Calculated properties

Compound, Symmetry, Case, Theory, Remark, Result
HoRuAsO, P4/nmm, -, r2SCAN, -, volume 16 Å³ per atom
Be2ZnS3, I-4m2, -, HSE06, -, computed band gap 4.0 eV
In4CaBaAs2P2, P-3m1, -, r²SCAN+rVV10, -, formation energy -0.8 eV per atom
Sn2NbSe2, P63/mmc, -, "r²SCAN, from the optical spectrum", -, plasma energy of the free electrons 4.75 eV
Zr4AsN4Br2, R-3m, -, r²SCAN+D4, -, volume 17 Å³ per atom
BiBe2Au4, Cmcm, -, r2SCAN, -, magnetic moment 0.0 μB per atom
antimony phosphide (SbP), Fm-3m, -, r2SCAN, -, density 5.76 g/cm³; energy above competing phases 162 meV/atom; states at Fermi level 0.31 per eV per atom
Sn7Sb2Te2, R-3m, (10-11) facet, PBEsol, perhaps lowered by a distortion, surface energy 0.4 J/m²